## Mg3VRh4 (R-3m, no. 166)
SevenNet-0 (machine-learned potential) results
G_VRH: 47.40 GPa
isotropic Young's modulus in the Voigt–Reuss–Hill (VRH) scheme: 129.8 GPa
C11: 236.7 GPa
C12: 125.3 GPa
C13: 119.9 GPa
C33: 285.2 GPa

## C7H3IN4 (P21, no. 4)
PET-OMAD-S+D3(BJ) (machine-learned potential) results
remark: without LO-TO splitting
highest optical phonon frequency at Γ: 3113 1/cm

## Ba3ZnO4 (Amm2, no. 38)
MACE-MPA-0 (machine-learned potential) results
lowest optical-branch frequency at the BZ center (negative for an imaginary mode): -198.8 1/cm

## In2CS (I-42d, no. 122), +4.5% uniaxial strain along [110]
MACE-MPA-0 (machine-learned potential) results
elastic strain energy: 7.792 meV atom⁻¹
uniaxial normal stress (compression negative): 2.588 GPa

## SrCd2H6 (C2/m, no. 12)
PBEsol+D3(BJ) results
calculated bandgap energy: 1.5 eV

## FeIr3 (Pm-3m, no. 221)
DFT-LDA results
remark: not the ground state; doubtful
average DOS within approximately ±0.2 eV of the Fermi level: 1.067 states/eV per atom
average vF: 5.345 10⁵ m/s
G_VRH: 257.1 GPa
isotropic Young's modulus in the Voigt–Reuss–Hill (VRH) scheme: 631.7 GPa
C11: 651.5 GPa
C12: 256.2 GPa

## CdAl2Te4 (P-42m, no. 111)
PET-OMAD-S (machine-learned potential) results
G_VRH: 15.39 GPa
isotropic Young's modulus in the Voigt–Reuss–Hill (VRH) scheme: 39.70 GPa
C11: 48.56 GPa
C12: 33.49 GPa
C13: 21.00 GPa
C33: 40.93 GPa

## YSn2 (I41/amd, no. 141)
DFT (PBEsol) results
remark: without LO-TO splitting
highest optical phonon frequency at Γ: 173 1/cm

## CsTaF6 (R-3m, no. 166)
HSE06 hybrid DFT results
calculated direct band gap: 8.610 eV
median optical transition energy: 14.89 eV

## CrNi6Sb (P4/mmm, no. 123)
PBEsol+SOC results
magnetic moment: 0.3 Bohr magnetons per atom

## Mg6SnAl (P4/mmm, no. 123), +1% biaxial strain in the (100) plane
HSE06 hybrid DFT results
average DOS within approximately ±0.2 eV of the Fermi level: 0.348 states/eV per atom

## AgLiWO4 (I-4, no. 82)
DFT (PBEsol) results
bulk modulus K: 39 GPa

## shandite-type Rh3Pb2S2, +1.6% biaxial strain in the (0001) plane
r2SCAN meta-GGA results
average DOS within approximately ±0.2 eV of the Fermi level: 0.592 states/eV per atom
elastic strain energy: 5.532 meV atom⁻¹
average in-plane stress (tensile positive): 2.639 GPa

## SeOF2 (Pca21, no. 29)
r2SCAN+D3(BJ) results
mh* (harmonic average over directions): 1.614 m_0

## ScBiS (P4/nmm, no. 129)
r2SCAN meta-GGA results
formation enthalpy: -1.0 eV per atom

## CoCuSn (I4mm, no. 107), at 8 GPa
DFT (PBEsol) results
V/N: 13 Å³/atom

## C12H8AgN5O3 (C2, no. 5)
DFT-LDA results
mh* (harmonic average over directions): 3.422 m_0

## Sn3F8 (P21/c)
r2SCAN+rVV10 results
bulk modulus K: 32 GPa

## Co3CuAl2 (P3m1), at 4.5 GPa
DFT (PBEsol) results
average DOS within approximately ±0.2 eV of the Fermi level: 0.959 states/eV per atom
electron spin polarization in an energy window around EF: -46.98 %
largest atomic spin magnetic moment: 1.315 Bohr magnetons

## PbHgS2 (P21/m, no. 11)
r2SCAN+rVV10 results
formation enthalpy: -0.4 eV per atom

## IrPtAg2Al4 (P4mm, no. 99)
r2SCAN meta-GGA results
average DOS within approximately ±0.2 eV of the Fermi level: 0.272 states/eV per atom

## CdCu2O3 (Cmmm)
MACE-MPA-0 (machine-learned potential) results
lowest optical-branch frequency at the BZ center (negative for an imaginary mode): -157.2 1/cm

## Mn4GaSn (Cmmm, no. 65)
r2SCAN meta-GGA results
remark: doubtful
cell parameter along the b axis: 10.06 Å

## In2AlTeSe2 (Cm, no. 8), -1% biaxial strain in the (001) plane
r2SCAN+D3(BJ) results
V/N: 30 Å³/atom